orthorhombic La2TiO5, +2% biaxial strain parallel to (001), zero out-of-plane strain by DFT-r2SCAN → effective mass of electrons 2.40 mₑ
Sb2AsClI2 (Pmc21) by PBE+D3(BJ) → effective mass of electrons 0.45 mₑ
LuInTa2O8 (P2), +3% biaxial strain parallel to (001), zero out-of-plane strain by DFT-r2SCAN → effective mass of electrons 1.94 mₑ
SnGeSi2O8 (C2), +3.6% biaxial strain in the (001) plane by DFT-PBEsol → effective mass of electrons 0.63 mₑ
NaMnBi (P4/nmm), +0.75% biaxial strain in the (110) plane by DFT-r2SCAN → effective mass of electrons 1.01 mₑ
Sr2SnGeF8 (P4mm) by r²SCAN+rVV10 → effective mass of electrons 0.71 mₑ
CaMgGe (F-43m) by PBE+D3 → effective mass of electrons 0.38 mₑ
Sr2BiNbO6 (Pmm2), lattice fixed to that of Ba2BiNbO6 by MS2 (remark: doubtful) → effective mass of electrons 2.10 mₑ
BaSrTi2O6 (Fm-3m), biaxially strained by -2.4% in the (001) plane by DFT-PBEsol → effective mass of electrons 0.54 mₑ
Hf3S5Se (P3m1) by DFT-PBE → effective mass of electrons 0.55 mₑ
SnGe2S3 (Cm) by GLLB-SC (remark: doubtful) → effective mass of electrons 0.28 mₑ
Rb2AgTaS4 (Fddd) by DFT-r2SCAN (remark: doubtful) → effective mass of electrons 1.80 mₑ
ferroelectric orthorhombic HfO2, +2.4% biaxial strain parallel to (010), zero out-of-plane strain by DFT-PBEsol → effective mass of electrons 1.72 mₑ
Mg2GaAl3O8 (C2/m), biaxially strained by -1.6% in the (100) plane by DFT-PBE → effective mass of electrons 0.34 mₑ
Sn2SSe3, 2D sheet by DFT-PBE (remark: doubtful) → effective mass of electrons 0.33 mₑ
AlB7N8 (Imm2) by PBE+D3(BJ) (remark: doubtful) → effective mass of electrons 0.72 mₑ